1. wurtzite AlN co-doped with Mg (25% of cation sites) and Ta (12.5% of cation sites), (0001) film at +3% biaxial strain, one quasi-random Al30Mg12Ta6N48 cell, single domain: LDA (remark: not checked against measurements) stiffness matrix element C11 277 GPa, stiffness matrix element C12 120 GPa, stiffness matrix element C13 127 GPa, stiffness matrix element C33 90 GPa, stiffness matrix element C44 111 GPa
2. gas-phase reaction Al(NHtBu)3 → Al(NHtBu)2 + NHtBu: a collision-limit estimate on ωB97M(2)//PBE0-D3(BJ) (remark: not checked against measurements) log10 of an upper bound on the high-pressure rate constant in s⁻¹ at 200 °C -24.5, log10 of an upper bound on the high-pressure rate constant in s⁻¹ at 300 °C -16.5, log10 of an upper bound on the high-pressure rate constant in s⁻¹ at 400 °C -10.8
3. self-trapped holes (a peroxide at charge +2) in amorphous In-Ga-Zn oxide (In:Ga:Zn = 2:1:1), on atoms within a few Å of an O site at the top of the valence band, originally bonded to Ga at 1.84 Å, Zn at 1.87 Å, Zn at 1.89 Å: HISS (remark: a learned potential made the glass; not checked against measurements, and a related check on crystals missed; a single hole may be bound too weakly; one site in one model) E$_{CBM}$ - E(2+/+) 1.51 eV, E$_{CBM}$ - E(+/0) 1.99 eV, E(2+/+) - E$_{VBM}$ 1.54 eV, E(+/0) - E$_{VBM}$ 1.05 eV
4. amorphous Al2O3 with 7.2 OH per nm², reaction Mo(C6H6)2 → Mo(C6H6)* + C6H6 at a full inhibitor layer of acetylacetone (enol) (bound by Hacac + OH* → C5H7O2* + H2O; 3.6 per nm²), less one molecule per cell,, 1.11 nm² cell: r2SCAN+rVV10 (remark: not checked against measurements; a structure isn't fully relaxed; one patch of a glass that a learned potential made; the slab has a lower form) ΔE, separated reactants → separated products 2.00 eV
5. reaction Al(N(CH3)2)2(MeCp)* → Al(N(CH3)2)(MeCp)* + N(CH3)2* on Al/Sc-terminated Al3Sc(111): rev-vdW-DF2 TS Al···N distance (bond cleavage) 2.77 Å, TS imaginary mode frequency with a frozen slab (absolute value) 121 cm-1, net charge on the adsorbate at the saddle point (Bader partitioning) -1.26 e, ZPE(TS) − ZPE(reactant state) -0.06 eV
6. gaseous VCl2: PBE0-D3(BJ) V-Cl bond length (central atom to ligand) 2.190 Å, IAO charge on the central V 1.02 e, Bader partial charge on the V centre 1.33 e
7. BMe3 adsorbed on α-cristobalite SiO2(101) with 2.4 OSiMe3 and 2.4 OH per nm², coverage 0.61 per nm², intact: r2SCAN+rVV10 (remark: not checked against measurements; one of several forms of this termination) adsorption energy, negative when adsorption is favourable -0.43 eV
8. low-density a-InGaZnO$_4$ model with ρ = 5.24 g·cm⁻³, O atom (bonded to 2 Ga and 1 Zn; 2.87 Å from the defect) at an O vacancy holding one H (charge -1; as H on metal; the missing O was bonded to 2 In and 2 Zn; nearest metals In at 1.7 Å, Zn at 1.8 Å, In at 2.1 Å, Zn at 2.3 Å and Ga at 3.4 Å): LAK on r2SCAN geometries (remark: such values missed their lab check; a learned potential made the glass; it may ionize in a larger cell; metals trap two of the electrons, and in HSE06 such forms are almost never as stable as charge +1) NQCC C_Q for ¹⁷O 4.67 MHz
9. TiO$_2$(101) (anatase, clean surface), ordered monolayer of the phosphonic acid C18H39O3P (R-PO(OH)2 → RPO3H* + H*, R = octadecyl, H* on a surface anion), 5.17 molecules per nm², 2 per cell: optB88-vdW on rev-vdW-DF2 geometries (remark: not checked against measurements; protons moved, so the layer isn't quite the equation's product) reaction energy per molecule relative to the uncoated surface and gas-phase molecules (negative = favorable) -4.13 eV
10. H_i near the interface of nitrided SiO$_2$ with polar-face 4H-SiC, 1.1 Å into the amorphous SiO2 from interface 1, the Si face, (0001), of 4H-SiC against nitrided SiO2, bonded to 1 C at charge +2, bonded to 1 Si at charge -1: HSE (remark: one site in one model; this method missed its lab check) Fermi contact coupling of 29Si at the atom carrying the most spin, charge state 0 -504.4 MHz
11. hydroxylated monoclinic HfO$_2$(001) surface (7.6 bridging OH/nm²), surface O atom (bonded to 2 Hf, and to Si of the adsorbate; accepting an H bond from O; 0.1 Å below the adsorbate-free surface's top heavy atom) beside reacted SiMe3Cl (split into C3H9Si (on O) and Cl (on Hf)), coverage 0.95 per nm²: r2SCAN on r2SCAN+rVV10 geometries (remark: other products may be lower) ground-state partial charge on O from Bader analysis -1.48 e, Q$_{Bader}$ of O (final state, incl. core-hole charge) -0.89 e
12. the reaction CH2N* → CH2* + N* on Al-terminated RuAl(100): rev-vdW-DF2 (remark: not checked against measurements) ΔE$_{rxn}$ (species adsorbed separately) 0.17 eV